First-principles data

We ran HSE12+SOC on monoclinic Sn2Hf2Ge4SO15 [No. 8] (pair arrangement: intermediate) (remark: doubtful: it includes the strain energy of another functional's geometry) and found that its pair interaction energy (negative = attractive) is -0.359 eV.
When monoclinic Ga2In4B2As7N [No. 8] (pair arrangement: intermediate) is calculated with r²SCAN+D3(BJ) (remark: doubtful: the reference from which the result counts may be unsound), the pair interaction energy (negative = attractive) is -1.299 eV.
We ran r²SCAN+SOC on Pt3Cu16Au2Zn3 [C2] (far pair) (remark: doubtful: it includes the strain energy of another functional's geometry) and found that its pair interaction energy (negative = attractive) is -0.049 eV.
When Lu2V2SeO7 [P1] (far pair) is calculated with GGA-PBEsol (remark: doubtful: this method may have relaxed the cell to another structure than the given one), the pair interaction energy (negative = attractive) is -0.399 eV.